DFT results

monoclinic LiTa3O8 (P2) by DFT (r2SCAN) → shear modulus 71 GPa, Young's modulus 182 GPa
orthorhombic NiGe (Pnma) by DFT-PBEsol → shear modulus 69 GPa, Young's modulus 180 GPa
Sc2Te5O13 (P-1) by r²SCAN+D4 → shear modulus 38 GPa, Young's modulus 91 GPa
hexagonal YZn5 (P6/mmm) by DFT (r2SCAN) → shear modulus 58 GPa, Young's modulus 144 GPa
cubic La3GdO6 (Ia-3) by DFT (r2SCAN) → shear modulus 45 GPa, Young's modulus 121 GPa
trigonal BiSiTe3 (P-31m) by r²SCAN+rVV10 → shear modulus 13 GPa, Young's modulus 32 GPa
Ag2HgSnTe3S (Cm) by r²SCAN+rVV10 → shear modulus 13 GPa, Young's modulus 34 GPa
orthorhombic CaFe3O5 (Cmcm) by DFT (r2SCAN) → shear modulus 82 GPa, Young's modulus 214 GPa
Gd3InO6 (R-3) by r²SCAN+rVV10 → shear modulus 55 GPa, Young's modulus 146 GPa
monoclinic SrAlSiN3 (P2_1) by DFT (r2SCAN) → shear modulus 102 GPa, Young's modulus 255 GPa
monoclinic Bi2ZnTiO6 (Cm) by r²SCAN+rVV10 → shear modulus 38 GPa, Young's modulus 97 GPa
cubic NaSrHfNbO6 (F-43m) by DFT (r2SCAN) → shear modulus 105 GPa, Young's modulus 265 GPa
hexagonal V3Ni12Al (P-6m2) by DFT (r2SCAN) → shear modulus 103 GPa, Young's modulus 269 GPa
cubic Laves phase LaAl2 by r²SCAN+rVV10 → shear modulus 49 GPa, Young's modulus 120 GPa
cubic CoGe (Pm-3m) by DFT (r2SCAN) → shear modulus 40 GPa, Young's modulus 112 GPa
monoclinic Ca5Sb2Te2 (C2/m) by DFT (r2SCAN) → shear modulus 16 GPa, Young's modulus 41 GPa